Calculated properties

* Te6TiWZr (P-31c): mTASK electronic density of states near the Fermi level (within about 0.4 eV) 0.529 states/eV per atom
* PN2Cl5 (P1): r²SCAN+D4 formation enthalpy -0.57 eV per atom
* GaN4Sc2Y (P1), P1 ordering, 54% unlike pairs: r²SCAN electron band mass 0.36 m0
* Pb4GaTaO8 (Cmmm), at 6 GPa: GGA-PBEsol directional harmonic mean hole mass ⟨1/mh*⟩⁻¹ 0.412 m0